First-principles data

At the PBEsol on HSE06 geometries level, a complex of an oxygen vacancy and gallium at the magnesium position (V_O–Ga_Mg) in periclase (magnesia) (charge 0, spin 1/2, about C4v symmetry, nucleus: Mg with 5 O at 2.06 to 2.11 Å, 2.86 Å from the atom with the most spin, mean of 4 alike) (remark: the isotropic part lacks core polarization) shows an isotropic part of the ²⁵Mg hyperfine tensor of -7.20 MHz and a ²⁵Mg axial hyperfine parameter b (A∥ = a + 2b) of -0.71 MHz.